* V_O near the a-ZrO2/a-Al2O3 interface, 5.2 Å into the amorphous Al2O3 from interface 1, total charge +2, reaction: H in the O vacancy + H on a nearby anion → the vacancy + H2: r2SCAN (remark: one path at one site in one model; the end was held apart, and is no minimum; the end differs between HSE06 and r2SCAN; only H's modes are counted, with one too many at the saddle; not checked against measurements) ZPE correction to the forward barrier (H) -0.109 eV, forward-barrier shift from zero-point motion with deuterium -0.077 eV, zero-point contribution to the barrier of the back reaction with hydrogen -0.036 eV, ZPE(transition state) − ZPE(final state) for deuterium -0.026 eV, ZPE correction to ΔE_rxn with ordinary hydrogen (protium) -0.072 eV, change in reaction energy due to zero-point energy, deuterated -0.051 eV
* O vacancy near the monoclinic-HfO2(001)/amorphous-SiO2 interface, 1.7 Å into the monoclinic HfO2 from interface 2, total charge +1, reaction: H in the O vacancy → the vacancy + H on a nearby anion: r2SCAN (remark: one path at one site in one model; only H's modes are counted; not checked against measurements) ZPE correction to the forward barrier (H) -0.049 eV, forward-barrier shift from zero-point motion with deuterium -0.035 eV, zero-point contribution to the barrier of the back reaction with hydrogen -0.153 eV, ZPE(transition state) − ZPE(final state) for deuterium -0.108 eV, ZPE correction to ΔE_rxn with ordinary hydrogen (protium) 0.103 eV, change in reaction energy due to zero-point energy, deuterated 0.073 eV
* N dangling bond (backed by two Si) near the interface of Si3N4 on GaN(1-100), 3.1 Å into the amorphous Si3N4 from interface 1, total charge 0, reaction: N• + H2 → N-H + H: r2SCAN (remark: one path at one site in one model; only H's modes are counted, with one too many at the saddle; not checked against measurements) ZPE correction to the forward barrier (H) -0.043 eV, forward-barrier shift from zero-point motion with deuterium -0.031 eV, zero-point contribution to the barrier of the back reaction with hydrogen -0.009 eV, ZPE(transition state) − ZPE(final state) for deuterium -0.006 eV, ZPE correction to ΔE_rxn with ordinary hydrogen (protium) -0.034 eV, change in reaction energy due to zero-point energy, deuterated -0.024 eV
* a C dangling bond (backed by three Si, a C adatom over a second-layer C) near the interface of nitrided SiO2 on the polar faces of 4H-SiC, 0.5 Å into the amorphous SiO2 from interface 1, the Si face, (0001), of 4H-SiC against nitrided SiO2, total charge 0, reaction: C-H → bare C + H in a nearby bond: r2SCAN (remark: one path at one site in one model; more than one step, with one saddle converged; a lower spin state wasn't relaxed; only H's modes are counted; the same calculation in HSE06 missed its lab check) ZPE correction to the forward barrier (H) -0.143 eV, forward-barrier shift from zero-point motion with deuterium -0.101 eV, zero-point contribution to the barrier of the back reaction with hydrogen -0.102 eV, ZPE(transition state) − ZPE(final state) for deuterium -0.072 eV, ZPE correction to ΔE_rxn with ordinary hydrogen (protium) -0.041 eV, change in reaction energy due to zero-point energy, deuterated -0.029 eV